Within RPBE, sigma-9 (114)[1-10] symmetric tilt grain boundary in bcc Mo containing Se (1 solute atom per 0.84 nm²) (remark: only its sign in r2SCAN was checked against measurements) is found to have a solute-induced change in the work of separation per solute atom in the Rice-Wang model, solute staying where cleavage leaves it (negative = embrittling) of -2.66 eV.